Computed values

Task: estimate the r2SCAN+rVV10 result for glassy In$_2$O$_3$-SnO$_2$-WO$_3$ (molar ratio 40.8:36.6:22.5) (remark: a learned potential made the glass; this method failed its lab check; its conductivities tend to be low).
Answer: thermal conductivity (Allen-Feldman, 300 K) 0.706 W/(m·K) and α(300 K) 0.296 mm²/s

Q: What does r2SCAN+rVV10 give for glassy Al$_{0.68}$Si$_{0.32}$O$_{0.99}$N$_{0.45}$ (remark: a learned potential made the glass; this method failed its lab check; its conductivities tend to be low)?
A: The thermal conductivity (Allen-Feldman, 300 K) is 1.39 W/(m·K) and the α(300 K) is 0.608 mm²/s.

Task: estimate the r2SCAN+rVV10 result for glassy SnO$_2$-Ga$_2$O$_3$-In$_2$O$_3$ (26.6 mol% Ga$_2$O$_3$ and 17.3 mol% In$_2$O$_3$, balance SnO$_2$) (remark: a learned potential made the glass; this method failed its lab check; its conductivities tend to be low).
Answer: thermal conductivity (Allen-Feldman, 300 K) 0.844 W/(m·K) and α(300 K) 0.332 mm²/s

Q: What does r2SCAN+rVV10 give for glassy Te$_{67}$As$_{33}$ (remark: a learned potential made the glass; this method failed its lab check; its conductivities tend to be low)?
A: The thermal conductivity (Allen-Feldman, 300 K) is 0.137 W/(m·K) and the α(300 K) is 0.115 mm²/s.

Task: estimate the r2SCAN+rVV10 result for glassy ZnO-SiO$_2$-WO$_3$-SnO$_2$ (molar ratio 35:30:20:15) (remark: a learned potential made the glass; this method failed its lab check; its conductivities tend to be low).
Answer: thermal conductivity (Allen-Feldman, 300 K) 0.539 W/(m·K) and α(300 K) 0.258 mm²/s

Task: estimate the r2SCAN+rVV10 result for glassy Al$_2$O$_3$-SiO$_2$-B$_2$O$_3$ (molar ratio 37.3:50.7:11.9) (remark: a learned potential made the glass; this method failed its lab check; its conductivities tend to be low).
Answer: thermal conductivity (Allen-Feldman, 300 K) 0.931 W/(m·K) and α(300 K) 0.466 mm²/s

Q: What does r2SCAN+rVV10 give for amorphous Ge50Si11Sn9S30 (remark: a learned potential made the glass; this method failed its lab check; its conductivities tend to be low)?
A: The thermal conductivity (Allen-Feldman, 300 K) is 0.270 W/(m·K) and the α(300 K) is 0.169 mm²/s.

Q: What does r2SCAN+rVV10 give for glassy Ta$_2$O$_5$-Ga$_2$O$_3$-HfO$_2$ (molar ratio 49.1:26.3:24.6) (remark: a learned potential made the glass; this method failed its lab check; its conductivities tend to be low)?
A: The thermal conductivity (Allen-Feldman, 300 K) is 0.662 W/(m·K) and the α(300 K) is 0.294 mm²/s.

Q: What does r2SCAN+rVV10 give for glassy Si$_{35}$Ge$_{34}$Te$_{31}$ (remark: a learned potential made the glass; this method failed its lab check; its conductivities tend to be low)?
A: The thermal conductivity (Allen-Feldman, 300 K) is 0.195 W/(m·K) and the α(300 K) is 0.141 mm²/s.

Q: What does r2SCAN+rVV10 give for amorphous Ga17Ge14Se57Te12 (remark: a learned potential made the glass; this method failed its lab check; its conductivities tend to be low)?
A: The thermal conductivity (Allen-Feldman, 300 K) is 0.152 W/(m·K) and the α(300 K) is 0.115 mm²/s.

Q: What does r2SCAN+rVV10 give for glassy Se$_{33}$Ga$_{30}$Ge$_{25}$Te$_{12}$ (remark: a learned potential made the glass; this method failed its lab check; its conductivities tend to be low)?
A: The thermal conductivity (Allen-Feldman, 300 K) is 0.225 W/(m·K) and the α(300 K) is 0.151 mm²/s.

Task: estimate the r2SCAN+rVV10 result for glassy Ta$_2$O$_5$-BaO-SiO$_2$ (molar ratio 41.8:32.6:25.5) (remark: a learned potential made the glass; this method failed its lab check; its conductivities tend to be low).
Answer: thermal conductivity (Allen-Feldman, 300 K) 0.554 W/(m·K) and α(300 K) 0.275 mm²/s

Task: estimate the r2SCAN+rVV10 result for amorphous Ga91Mg9 oxide (remark: a learned potential made the glass; this method failed its lab check; its conductivities tend to be low).
Answer: thermal conductivity (Allen-Feldman, 300 K) 0.911 W/(m·K) and α(300 K) 0.356 mm²/s

Task: estimate the r2SCAN+rVV10 result for glassy In$_2$O$_3$-SnO$_2$-Ga$_2$O$_3$ (40.9 mol% In$_2$O$_3$ and 10.6 mol% Ga$_2$O$_3$, balance SnO$_2$) (remark: a learned potential made the glass; this method failed its lab check; its conductivities tend to be low).
Answer: thermal conductivity (Allen-Feldman, 300 K) 0.802 W/(m·K) and α(300 K) 0.322 mm²/s

Task: estimate the r2SCAN+rVV10 result for glassy Te$_{63}$Si$_{32}$Se$_5$ (remark: a learned potential made the glass; this method failed its lab check; its conductivities tend to be low).
Answer: thermal conductivity (Allen-Feldman, 300 K) 0.121 W/(m·K) and α(300 K) 0.113 mm²/s

Task: estimate the r2SCAN+rVV10 result for glassy As$_{40}$Ge$_{20}$Se$_{40}$ (remark: a learned potential made the glass; this method failed its lab check; its conductivities tend to be low).
Answer: thermal conductivity (Allen-Feldman, 300 K) 0.165 W/(m·K) and α(300 K) 0.118 mm²/s

Q: What does r2SCAN+rVV10 give for amorphous Si68Al21Y11 oxide (remark: a learned potential made the glass; this method failed its lab check; its conductivities tend to be low)?
A: The thermal conductivity (Allen-Feldman, 300 K) is 0.903 W/(m·K) and the α(300 K) is 0.486 mm²/s.

Q: What does r2SCAN+rVV10 give for glassy Te$_{63}$Se$_{21}$Ge$_{16}$ (remark: a learned potential made the glass; this method failed its lab check; its conductivities tend to be low)?
A: The thermal conductivity (Allen-Feldman, 300 K) is 0.123 W/(m·K) and the α(300 K) is 0.107 mm²/s.

Task: estimate the r2SCAN+rVV10 result for glassy Ge$_{49}$Te$_{33}$Se$_{18}$ (remark: a learned potential made the glass; this method failed its lab check; its conductivities tend to be low).
Answer: thermal conductivity (Allen-Feldman, 300 K) 0.181 W/(m·K) and α(300 K) 0.131 mm²/s

Task: estimate the r2SCAN+rVV10 result for glassy Al$_2$O$_3$-TiO$_2$ (molar ratio 42.9:57.1) (remark: a learned potential made the glass; this method failed its lab check; its conductivities tend to be low).
Answer: thermal conductivity (Allen-Feldman, 300 K) 1.38 W/(m·K) and α(300 K) 0.533 mm²/s

Task: estimate the r2SCAN+rVV10 result for amorphous Zn53Hf17Sn16In14 oxide (remark: a learned potential made the glass; this method failed its lab check; its conductivities tend to be low).
Answer: thermal conductivity (Allen-Feldman, 300 K) 0.822 W/(m·K) and α(300 K) 0.306 mm²/s

Task: estimate the r2SCAN+rVV10 result for glassy Te$_{58}$S$_{37}$As$_5$ (remark: a learned potential made the glass; this method failed its lab check; its conductivities tend to be low).
Answer: thermal conductivity (Allen-Feldman, 300 K) 0.143 W/(m·K) and α(300 K) 0.117 mm²/s

Task: estimate the r2SCAN+rVV10 result for glassy Al$_2$O$_3$-HfO$_2$-Y$_2$O$_3$ (molar ratio 37.6:49.6:12.8) (remark: a learned potential made the glass; this method failed its lab check; its conductivities tend to be low).
Answer: thermal conductivity (Allen-Feldman, 300 K) 0.893 W/(m·K) and α(300 K) 0.362 mm²/s

Q: What does r2SCAN+rVV10 give for glassy HfO$_2$-La$_2$O$_3$-Al$_2$O$_3$-Ta$_2$O$_5$ (molar ratio 56.1:18.7:17.3:7.9) (remark: a learned potential made the glass; this method failed its lab check; its conductivities tend to be low)?
A: The thermal conductivity (Allen-Feldman, 300 K) is 0.772 W/(m·K) and the α(300 K) is 0.328 mm²/s.